DFT results

crystal; symmetry; system; functional; remark; result; measured
Lu2AuCu; Pmc21; -; rMS-RPBEl; -; density of states within about 0.4 eV of the Fermi level 0.679 states/eV per atom; -
SnCdSb2; -; (110)-oriented film, about 14 Å thick, with As for the outermost Sb; HSEsol; -; ionization potential 5.0 eV; -
L12 Ir3Sc; -; Sc_Ir[0], 32-atom cell, Sc-rich; HSE06; doubtful: it includes the strain energy of another functional's geometry; defect formation energy -1.1 eV; -
HfAs; R3m; -; HISS; -; density of states within about 0.4 eV of the Fermi level 0.188 states/eV per atom; -
trirutile-type Ta2NiO6; -; Ag_Ta, 12.5% Ag; vdW-DF2; -; "net spin moment of the cell 5.913 μB; largest spin moment on one atom 1.552 μB"; -
As2Se3; C2/m; 2D form, 2 layers; HSE06@PBE; -; calculated smallest direct gap 1.263 eV; bulk As2Se3 (phase not stated): smallest direct gap = 2.0 eV (single crystal, 300 K, optical absorption)
AlGaSrSe4 (100); P4/nbm; 11.5 Å film; LDA; doubtful: it includes the strain energy of another functional's geometry; surface energy 0.4 J/m²; -
Ru3Ta; P63/mmc; -; HSE06; -; density of states within about 0.2 eV of the Fermi level 0.744 states/eV per atom; -
Zn3Cd3S4Se2; C2; -; EV93; -; hole mass (harmonic mean over directions) 0.414 m_e; -
GaGe3C3N; Pm; -; HSE06; -; "shear modulus (Hill average) 151.2 GPa; Young's modulus (Hill average) 360.4 GPa; Poisson's ratio (Hill average) 0.192; Vickers hardness (empirical estimate) 22.83 GPa; longitudinal speed of sound in a polycrystal 8.153 km/s; transverse speed of sound in a polycrystal 5.035 km/s"; -
La2Sr; P-3m1; -; PBEsol; -; volume 39 Å³ per atom; -
SrTeO4 (010); P2/c; 12.1 Å film; TASK; -; ionization potential 5.6 eV; -
Sc4PdNi3; R-3m; (10-10) surface, 6.5 Å film; PBEsol; -; density of states within about 0.2 eV of the Fermi level 0.792 states/eV per atom; -
CaCu2Si; P63/mmc; (10-10) surface, 10.5 Å film; HSE06; doubtful: it includes the strain energy of another functional's geometry; surface energy 1.3 J/m²; -
VRhSb; F-43m; neutral V vacancy, 24-atom cell, from the pure elements; optPBE-vdW; doubtful: it includes the strain energy of another functional's geometry; defect formation energy -0.4 eV; -
SnZn2Rh4Si; P4/mmm; V_Rh[0], 32-atom cell; r2SCAN; -; density of states within about 0.4 eV of the Fermi level 0.314 states/eV per atom; -
ordered LaIn0.25Ga0.75 (11-20); R-3m; 13.3 Å film; HSE06; doubtful: it includes the strain energy of another functional's geometry; surface energy 0.9 J/m²; -
BaMg2SbBi; Cm; -; PBEsol; -; volume 32 Å³ per atom; -
SnGa2Al3La3O14; P321; -; SCAN; doubtful: it includes the strain energy of another functional's geometry; energy of formation -3.1 eV per atom; -
TiPtCoCu; P21/m; -; HSE06; -; density of states within about 0.4 eV of the Fermi level 0.293 states/eV per atom; -
AuTi3H3; Pm-3n; W_Ti, 1 in 12; MS0; doubtful: it includes the strain energy of another functional's geometry; substitution energy 1.9 eV; -
Ga2MoTa3C2; P3m1; -; optB88-vdW; -; density of states within about 0.4 eV of the Fermi level 0.426 states/eV per atom; -
ScSeS; P21; (100) surface, 7.4 Å film; r2SCAN; doubtful: the cells may differ in a second way, such as a distortion that only some of them made, so their differences needn't come from the stated change; ionization potential 5.1 eV; -
Pd4RhY5 (110); P4/mmm; 4.9 Å film; PET-OMat-S (machine-learned potential); -; surface energy 0.9 J/m²; -
SnSrS2 (010); P21/m; 10.4 Å film; HSE12s; -; electron affinity 3.1 eV; -
SrCoNiP2; I-4m2; -; HSE06; -; calculated band gap 0.0 eV; -
NiFeAs; P31m; V_Fe[0], 27-atom cell, from the pure elements; SevenNet-l3i5 (machine-learned potential); not the ground state; defect formation energy -0.4 eV; -
ordered GaP0.625As0.375; P1; V_Ga[0] (site 1 of 8), 32-atom cell, from the pure elements; r2SCAN; -; defect formation energy 4.6 eV; -
MgZnO2; I41/amd; (001) surface, 8.5 Å film; PET-OMat-S (machine-learned potential); -; surface energy 0.7 J/m²; -
Rh2BaB2; I4/mmm; -; MACE-MPA-0 (machine-learned potential); -; energy of formation -0.5 eV per atom; -
Ag2ThNa2Se4; C2/m; -; HSE06; -; "calculated widest gap near the Fermi level 2.020 eV; calculated gap between filled and empty levels 2.020 eV"; -
Sc3Zr; C2/m; neutral Zr vacancy, 32-atom cell, Sc-rich; HSE06; doubtful: it includes the strain energy of another functional's geometry; defect formation energy 1.7 eV; -